Computed values

[EAM (force field)] MoFeAl6 [C2/m], -2.4% equibiaxial strain in (100) (remark: doubtful: it relaxed to a cell whose proportions differ from the given one's by over 8%): volume = 16.0 Å³ per atom
[HSE06@PBE] NaCl, -1% uniaxial strain parallel to [001]: calculated band gap = 6.52 eV; vs expt.: unstrained NaCl (Fm-3m): band gap 8.6 eV (298 K)
[GGA-PBEsol] B3 AlP, -4.5% axial strain along [110] at fixed cross-section: energy relative to the unstrained cell = 21.55 meV/atom, uniaxial stress, positive in tension = -7.708 GPa
[HSE] Mg2PbP2 [P-4m2]: calculated band gap = 0.00 eV